Formula & System & Method & Remark & Base-10 logarithm of the forward reaction rate constant in s⁻¹ at 200 °C & Base-10 logarithm of the forward reaction rate constant in s⁻¹ at 300 °C & Base-10 logarithm of the forward reaction rate constant in s⁻¹ at 400 °C \\
\hline
reaction CH3CH(CH3)OH* → CH3C(CH3)OH* + H* on Rh(111) precovered with 1.3 hfac per nm² & 1.57 nm² cell, hfac: hexafluoroacetylacetonate & harmonic transition-state theory on RPBE//rev-vdW-DF2 & may be too fast, as any rise to the separated fragments isn't counted & 1.8 & 3.8 & 5.3 \\